Calculated properties

## aqueous Si(OSiH3)(OH)2-OSiH3 + OH⁻ reaction (Si–O cleavage, SiO2 cluster model), etchant at 1 mol/L, no additional explicit waters, associative path
DLPNO-CCSD(T)/CBS//B3LYP-D4 plus ωB97M-V/SMD solvation results
remark: this method missed its lab check; with so few waters the barrier may be far off
effective activation Gibbs energy at 25 °C (maximum rise above the lowest preceding minimum, reactants included): 60.7 kJ mol⁻¹
log10 k (Eyring, per bond, k in s⁻¹, 25 °C, 1 M etchant): 2.2

## ZrB2 in P6/mmm, Cr migration by the interstitial mechanism
RPBE on r²SCAN geometries results
remark: not checked against measurements
migration barrier in all three dimensions: 1.36 eV
true interstitial energy above the ground-state configuration on a host lattice site: 0.41 eV
migration barrier for purely interstitial diffusion, without occupying a host lattice site: 0.96 eV

## NH3* → NH2* + H* on Ru(10-15) precovered with 2.2 tmm nm⁻², 1.35 nm² cell, tmm: trimethylenemethane
rev-vdW-DF2 results
remark: this method missed its lab check on clean surfaces' barriers; the layer rearranges into a lower form than its reference; the layer has a lower arrangement that the search missed; counts from the reactant's rearranged layer; the top may be too high, as its layer is in a higher form than the reactant's; the search may have missed a lower arrangement of the layer
Ea from the adsorbed reactant: 0.92 eV

## reaction of WO2Cl2 with H2O2 to form WO2(OOH)Cl and HCl in the gas phase
r²SCAN-D4//ωB97X-D3(BJ) results
remark: the same calculation in ωB97M-V missed its lab check on activation energies
enthalpy of activation at 298 K (singlet pathway, from separated reactants): 17.4 kJ mol⁻¹

## Si3N4/GaN stack with interfaces on the polar GaN faces, Ga atom (bonded to 3 N at 1.97 to 2.07 Å and 1 Ga at 2.76 Å; 1.8 Å from the defect's centre; 4.1 Å into the GaN from the interface at the N face (000-1) of GaN) at an N vacancy (charge -1; 3.3 Å into the GaN from the interface at the N face (000-1) of GaN) in a stack
HSE results
remark: one small model of the interface
IAO atomic charge of gallium in the electronic ground state: 0.55 e

## zincblende gallium phosphide, phosphorus-site oxygen neighboring a gallium vacancy (O_P–V_Ga), defect charge 0, total spin 1, approximate point group C3v
DD-PBE0 on HSE06 geometries results
total gallium spin population: 0.19 electrons
total oxygen spin population: 0.00 electrons
total phosphorus spin population: 1.80 electrons

## third transition state in the aqueous cleavage of the Si-C bond of SiF3-CF3 (a cluster model of a low-k film, as made or after a plasma) by HF2⁻, 3 further explicit waters, etchant at 1 mol/L, associative path; at this point: Si-C breaks and 2 H transfers
ωB97M-V/SMD//B3LYP-D4 results
Si(central)–C(leaving) Wiberg index: 0.15
partial charge on the central Si from IAO population analysis: 2.03 e
IAO charge q(C) of the leaving atom: 0.39 e

## rock salt AlN with Ca on 4.17% of the cation sites and Ge on 4.17% of the cation sites, stress-free, one quasi-random Al44Ca2Ge2N48 cell
HSE06 on r²SCAN+rVV10 geometries results
remark: not checked against measurements
E_VBM − E_VBM(wurtzite), aligned at the anions: 0.50 eV
CBM offset from the wurtzite phase with alignment at the anions: 0.01 eV

## LiF in Fm-3m, in tension along [111], other stresses relaxed
GGA-PBEsol results
remark: past the first instability in r2SCAN
σ_true at 32.5% tensile strain: 32.7 GPa
σ_true at 35% tensile strain: 33.7 GPa
σ_true at 37.5% tensile strain: 34.5 GPa
σ_true at 40% tensile strain: 35.2 GPa
σ_true at 42.5% tensile strain: 35.6 GPa
σ_true at 45% tensile strain: 35.9 GPa

## zinc-blende SiGe in F-43m, Hg on Si's site, an ordered alloy, charge -1, spin 1/2, about Cs symmetry
DD-PBE0 on HSE06 geometries results
remark: sensitive to the k-mesh
total germanium spin population: 0.58 electrons
total mercury spin population: 0.11 electrons
total silicon spin population: 0.31 electrons

## entrance complex for the MoO2F + SiCl3F abstraction channel of the gas-phase MoO2F2 + SiCl3 reaction, calculated as a doublet
r²SCAN-D4//ωB97X-D3(BJ) results
remark: not checked against measurements
enthalpy change from the free reactants at 298 K: -14.0 kJ mol⁻¹

## clean β-Si3N4 (0001) surface after reconstruction, one impact of a neutral 25 eV H atom, normal incidence, aimed 0.1 Å from the highest Si atom, along a line passing 0.10 Å from Si 0.6 Å below the top and 1.66 Å from N at the top, slab at 0 K, depths measured down from the host's highest atom, negative above it
r²SCAN molecular dynamics results
remark: the pseudopotentials make the closest collision's repulsion too low; one trajectory, not a mean
net potential-energy increase ΔEp after 0.1 fs: -0.05 eV
net potential-energy increase ΔEp after 1 fs: -0.11 eV
net potential-energy increase ΔEp after 1.9 fs: -0.19 eV
net potential-energy increase ΔEp after 2.9 fs: 1.94 eV
net potential-energy increase ΔEp after 4 fs: 23.92 eV
net potential-energy increase ΔEp after 4.6 fs: 12.82 eV

## non-crystalline In-Zn oxide of metal composition In:Zn = 1:3, O atom (bonded to 2 In and 2 Zn; 2.92 Å from the defect) at interstitial H (charge +1; as a hydroxyl; nearest metals Zn at 2.2 Å, Zn at 2.3 Å, Zn at 2.5 Å, Zn at 2.7 Å and Zn at 2.7 Å)
LAK on r²SCAN geometries results
remark: such values missed their lab check; a learned potential made the glass
¹⁷O quadrupole coupling constant (C_Q): 1.60 MHz

## Si dangling bond with two Si and one O back bonds near the Si(001)/SiO2 interface, 1.2 Å into the Si from interface 1, total charge +1, reaction: Si-H + H in a bond of the channel → bare Si + H2
HSE results
remark: one path at one site in one model; this method missed its lab check
transition-state energy ETS referenced to an isolated neutral DB, H2(g) and a hole at the silicon valence band edge: 0.44 eV
ΔE of the final state (reference: dangling bond alone at q = 0, free H2, one hole at the Si VBM): -0.33 eV

## rhombohedral perovskite lanthanum aluminate, Bi atom occupying an Al lattice site, in its lowest form at each charge
HSE results
remark: rough, as the host's stress is far from linear; not checked against measurements
lowest diagonal component of the elastic dipole tensor in its principal axes, for charge state +2 and a Fermi level at the valence band edge (positive if it swells the crystal): 22.1 eV
intermediate principal value of the elastic dipole tensor (positive = expansive) for charge state +2, Fermi level at the VBM: 25.4 eV
highest principal component of the elastic dipole tensor, P_max (charge state +2, Fermi level at the valence band maximum, positive for expansion of the host): 25.4 eV

## an O vacancy with added 2 F near the interface of Al2O3 on cation-terminated In0.5Ga0.5As(001), 0.1 Å into the In0.5Ga0.5As from interface 1, the upper cation-terminated (001) face of In0.5Ga0.5As against Al2O3
TASK results
remark: one site in one model; shallow levels aren't counted; a nearby site is lower; a lower state of another sort isn't counted
sole stable charge state within the In0.5Ga0.5As band gap: 0.00 e

## shorted HfO2-based FeCAP (Pca21 phase, (001) orientation) with CoSi2(001) electrodes terminated by cobalt, 8 cation planes thick, fluorite-type CoSi2 strained to fit the film, abrupt single-domain model, polarization counted from cubic fluorite, polarized from bottom to top, with one O moved from the film's outermost layer into the electrode at the bottom interface, one per 52 Å², neutral cell
r²SCAN+rVV10 results
remark: not checked against measurements; the electrode is strained by up to 5.6%
distance between the vacant site and its nearest Si neighbour in the relaxed structure: 2.46 Å
distance between the vacant site and its nearest O neighbour in the relaxed structure: 2.28 Å
distance between the vacant site and its nearest Hf neighbour in the relaxed structure: 1.98 Å
distance between the vacant site and its nearest Co neighbour in the relaxed structure: 1.76 Å
relaxed distance from the displaced O to its nearest Si neighbor: 1.68 Å
distance from the moved O to the nearest O (after relaxation): 2.51 Å

## product complex of the gas-phase ligand exchange TiH2CpCl + SiH4 → TiH3Cp + SiH3Cl, total electron spin 0
ωB97X-D3(BJ) results
scissile Ti–Cl bond distance: 4.10 Å
Ti-Cl Mayer bond order (bond broken by the reaction): 0.04
scissile Si–H bond distance: 1.77 Å
Si-H Mayer bond order (bond broken by the reaction): 0.44
Ti–H distance (bond formed in the reaction): 1.77 Å
Mayer bond index of the Ti-H bond that the reaction creates: 0.48

## H-passivated diamond(111) surface, with every outermost C atom capped by one H, ordered monolayer of the alkyne C20H38 (C-H* + R-C≡CH → C-CH=CHR*, R = octadecyl), 3.65 molecules/nm², 1 per cell
rev-vdW-DF2 results
remark: this kind of calculation missed its lab check; such tilts were far too large
θ_tilt of the chains (vs surface normal): 51 degrees

## an N vacancy with added H near the interface of Si3N4 on Si(001), 2.1 Å into the amorphous Si3N4 from interface 1
TASK results
remark: one site in one model; one charge is only metastable; the passivant doesn't stay bonded at the defect; includes a wider rearrangement of the stack; the defect moves or rebonds away from this site; the same calculation in HSE06 missed its lab check
+2/0 trap level above the silicon valence band edge: -1.13 eV

## non-crystalline Ga-Zn oxide of metal composition Ga:Zn = 1:2, O atom (bonded to 1 Ga and 3 Zn; 3.64 Å from the defect) at interstitial H (charge -1; as a hydroxyl; nearest metals Zn at 2.4 Å, Zn at 2.5 Å, Ga at 2.6 Å, Zn at 2.7 Å and Ga at 3.2 Å)
r²SCAN results
remark: not checked against measurements; a learned potential made the glass; the structure isn't a minimum in HSE06; metals trap two of the electrons, and in HSE06 such forms are almost never as stable as charge +1; includes a lasting rearrangement of the glass; without the cell's charged background, about 0.2 eV higher per unit of positive charge; with the core hole its sign may differ
O 1s binding energy shift without final-state effects, relative to the O average in the defect-free film: 0.14 eV
initial-state contribution to the O 1s binding energy shift, referenced to the same atom with no defect present: -0.04 eV

## reaction 5/3 Ni2Al3(s) + NiCl2(g) → 2/3 AlCl3(s) + 13/3 NiAl(s)
r²SCAN+rVV10//rev-vdW-DF2 results
remark: this method missed its lab check, putting depositions too far uphill
ΔE_elec of reaction: -4.65 eV
Gibbs free energy of reaction at 200 °C and 1 bar partial pressure of each gas: -3.72 eV
Gibbs free energy of reaction at 300 °C and 1 bar partial pressure of each gas: -3.53 eV
Gibbs free energy of reaction at 400 °C and 1 bar partial pressure of each gas: -3.35 eV

## reaction CH* → C* + H* on Ni-terminated δ-Ni2Si(100) (axes b < a < c) precovered with 13.4 Si per nm², simulation cell of 1.05 nm² in the surface plane
r²SCAN+rVV10//rev-vdW-DF2 results
remark: the same calculation in rev-vdW-DF2 missed its lab check on clean surfaces' barriers
Ea from the adsorbed reactant: 1.92 eV
transition-state energy relative to that on the clean surface, both referenced to the gas phase: -0.13 eV

## P42/nmc tetragonal Hf0.5Zr0.5O2:(La,Cl), La on 6.25% of cation sites, Cl on 3.12% of anion sites, zero stress, one Hf15Zr15La2O62Cl2 special quasirandom structure (SQS)
LDA results
remark: the same calculation in r2SCAN+rVV10 missed its lab check; the tetragonal cell is distorted, and is tetragonal only on average
ΔE vs. Pca2_1: 20.8 meV per formula unit